formula	system	method	remark	result
aqueous-phase scission of the yttrium–oxygen bond in Y(OH)2(H2O)-OY(OH)2(H2O) (a molecular model for Y2O3) by HCl	via initial addition of the incoming ligand to the metal, 1 M etchant as a preformed complex, 3 added explicit waters	PBE0-D3(BJ)/SMD//B3LYP-D4	this method missed its lab check; the metal has fewer neighbors than in many solids, so may react far more easily than its film; the metal may hold too few waters; ωB97M-V's barriers on metals are below measured ones; forms with a further bridge, which can be much lower, were left out	log10 k (Eyring, per bond, k in s⁻¹, 25 °C, 1 M preassociated etchant) 5.1
F⁻-mediated Si–Si scission of Si(OH)3-Si(SiH3)2GeH3 (a cluster representing SiGe) in aqueous medium	plus 3 explicit H2O, etchant conc. 1 M, proceeding associatively	ωB97M-V/SMD//B3LYP-D4	this method missed its lab check	ΔG‡ at 25 °C (maximum rise in G from the reactants or any prior minimum) 36.5 kJ mol⁻¹; base-10 logarithm of the per-bond Eyring rate in s⁻¹ at 25 °C and an etchant concentration of 1 mol L⁻¹ 6.4; log_10 of the second-order transition-state theory rate constant per bond in M⁻¹ s⁻¹ (25 °C, dilute limit) 6.4
amorphous In-Ga-Zn-O (In:Ga:Zn = 3:1:2)	O atom (bonded to 4 In; 2.94 Å from the defect) at an O vacancy (charge 0; the missing O was bonded to 3 In and 1 Ga; nearest metals In at 1.5 Å, Ga at 1.8 Å, In at 2.3 Å, In at 2.4 Å and Zn at 3.0 Å)	DFT-r2SCAN	such values missed their lab check; a learned potential made the glass; it may ionize in a larger cell	¹⁷O quadrupole coupling constant (C_Q) -2.46 MHz; quadrupolar asymmetry parameter ηQ 0.58
amorphous indium-zinc oxide (1:5 In:Zn)	O atom (neighbours Zn at 1.86 Å (which has 3 O), Zn at 1.95 Å (4 O), Zn at 2.14 Å (4 O), In at 2.17 Å (5 O); 2.46 Å from the defect) at an O vacancy (charge +2; the missing O was bonded to 1 In and 3 Zn; nearest metals Zn at 2.0 Å, Zn at 2.2 Å, Zn at 2.5 Å, In at 2.6 Å and In at 3.3 Å)	LAK with a full core hole on r2SCAN geometries	such values missed their lab check; a learned potential made the glass	O K-edge absorption onset shift relative to the same atom without the defect -0.63 eV; O K-edge XANES centroid shift (same atom, with defect minus without) -0.20 eV